First-principles data

According to DFT-PBE, Cl3GeI3Tl2 (R3m) has a formation energy per atom of -0.70 eV atom⁻¹.
According to optB88-vdW, the (001) surface of In (I4/mmm) (4.6 Å film) has a surface energy γ of 0.55 J/m². In experiments on In (I4/mmm), the mean surface energy is 0.674 J/m² (high temperature, near melting point).
At the DFT-PBEsol level, In3N4Y (P2_1/m) shows a V/N of 13.0 Å3/atom.
According to PBE0@PBE, the (010) face of diaspore (AlHO2) (t_film = 4.3 Å) has a theoretical bandgap energy of 6.49 eV.
At the HSEsol level, a two-dimensional (2D) nanosheet of Hf2S2SeTe shows an ionization potential of 5.95 eV.
According to r2SCAN+rVV10, LaNb2O8Y (C2) (remark: doubtful: it includes the strain energy of another functional's geometry) has a formation energy per atom of -3.43 eV atom⁻¹.
At the MACE-MPA-0 (machine-learned potential) level, CdMgO3Zn (P3m1) (remark: without LO-TO splitting) shows a maximum zone-center phonon frequency (no LO-TO splitting) of 558 cm⁻¹.
At the DFT-PBEsol level, Cd3HgSSeTe2 (Cm) shows a formation energy per atom of -0.39 eV atom⁻¹.
At the vdW-DF-cx level, the (111) surface of CuRu3 (Pm-3m) (6.5 Å film) shows a DOS near E_F (about ±0.2 eV) of 1.575 states/eV per atom, a spin polarization near E_F of 3.33 % and a maximum atom-resolved spin moment of 0.327 μB.
At the DFT (LDA) level, diamond cubic Si (Fd-3m) shows a theoretical E_g (direct) of 2.529 eV. Experiment gives Si (Fd-3m) a smallest direct gap of 3.4 eV (300 K).
At the DFT (LDA) level, the (0001) rhombohedral antimony surface (R-3m) (t_film = 11.0 Å) (remark: doubtful: the k-mesh, or the interpolation on it, may be too coarse) shows a DOS near E_F (about ±0.2 eV) of 0.073 states/eV per atom.
At the DFT-r2SCAN level, a neutral Al vacancy in MnAl2O4 spinel (Fd-3m) (56-atom cell) (remark: doubtful) shows a net spin magnetic moment per cell of 0.002 μB and a maximum atom-resolved spin moment of 3.865 μB.